Computed values

formula & space group & case & method & remark & result \\
\hline
bare anatase TiO$_{2}$(101) & - & top Ti atom (originally bonded to 5 O) carrying 4 tfac (the surface has 4 H on its O atoms; tfac = trifluoroacetylacetonate), 1.55 nm² cell & r2SCAN+rVV10 & a state may be metastable; crowded by its periodic images & Bader charge of the Ti atom 2.36 e; total Bader charge of the ligands -2.59 e; outward displacement of the Ti atom 2.80 Å; length of the Ti atom's shortest bond to the surface 1.74 Å; number of the Ti atom's remaining bonds to the surface 1 \\
α-Si$_{3}$N$_{4}$ & - & Si-site Ti (TiSi), on the 6c site with 4 N neighbours at a mean 1.74 Å & r²SCAN & - & Bader charge of the Ti atom (defect charge -3) 1.59 e \\
1T-HfS2 & P-3m1 & Ti on Hf's site & r2SCAN+rVV10 & - & Bader charge of the Ti atom (defect charge 0) 1.90 e; Bader charge of the Ti atom (defect charge -1) 1.75 e \\
substitutional Ti on the W site of freestanding single-layer Janus WSSe (2H phase) & - & - & HSE & such sites, shapes and spins missed their lab check & Bader charge of the Ti atom (charge -1) 1.65 e; net spin moment (charge -2) 0.0 μB; distance from the Ti atom to its nearest neighbour, S (charge -2) 2.41 Å; Bader charge of the Ti atom (charge -2) 1.64 e \\
tetragonal GeO$_{2}$ & - & Ti at an interstitial site ($\mathrm{Ti_{i}}$) & r²SCAN & - & Bader charge of the Ti atom (defect charge +4) 2.27 e; Bader charge of the Ti atom (defect charge +2) 2.00 e \\
Al$_{2}$SbAs & P-4m2 & Al-site Ti (TiAl), an ordered alloy & r2SCAN+rVV10 & - & Bader charge of the Ti atom (defect charge +1) 1.46 e; Bader charge of the Ti atom (defect charge 0) 1.38 e; Bader charge of the Ti atom (defect charge -1) 1.21 e \\
MgZnSe$_{2}$ & P-4m2 & Ti at an interstitial site ($\mathrm{Ti_{i}}$), an ordered alloy & r2SCAN+rVV10 & - & Bader charge of the Ti atom (defect charge +4) 1.66 e; Bader charge of the Ti atom (defect charge +3) 1.48 e; Bader charge of the Ti atom (defect charge +2) 1.28 e; Bader charge of the Ti atom (defect charge +1) 1.01 e \\